Computed values

[DFT-r2SCAN] amorphous ternary oxide containing indium and gallium in a mole ratio of 3 to 1, In atom (bonded to 6 O; to 5 O without the defect; 3.79 Å from the defect) at an O vacancy holding two H (charge +2; as one H on metal and a hydroxyl; the missing O was bonded to 4 In; nearest metals In at 2.2 Å, In at 2.2 Å, In at 2.2 Å, In at 2.7 Å and In at 3.8 Å) (remark: such values missed their lab check, which had only other elements; a learned potential made the glass): quadrupole coupling C_Q of ¹¹⁵In = -244 MHz, field-gradient asymmetry η = 0.75
[DFT-r2SCAN] amorphous ternary oxide containing indium and gallium in a mole ratio of 2 to 1, In atom (bonded to 7 O; to 6 O without the defect; 3.64 Å from the defect) at interstitial H (charge -1; as a hydroxyl; nearest metals In at 2.5 Å, In at 2.7 Å, In at 2.7 Å, In at 2.7 Å and In at 2.8 Å) (remark: such values missed their lab check, which had only other elements; a learned potential made the glass; metals trap two of the electrons, and in HSE06 such forms are almost never as stable as charge +1; includes a lasting rearrangement of the glass; the sign means little, as η is near 1): quadrupole coupling C_Q of ¹¹⁵In = -159 MHz, field-gradient asymmetry η = 0.91
[DFT-r2SCAN] glassy In₂O₃, In atom (bonded to 5 O; 3.30 Å from the defect) at an O vacancy holding two H (charge 0; as two H on metals; the missing O was bonded to 4 In; nearest metals In at 2.1 Å, In at 2.2 Å, In at 2.4 Å, In at 2.9 Å and In at 3.9 Å) (remark: such values missed their lab check, which had only other elements; a learned potential made the glass): quadrupole coupling C_Q of ¹¹⁵In = -120 MHz, field-gradient asymmetry η = 0.82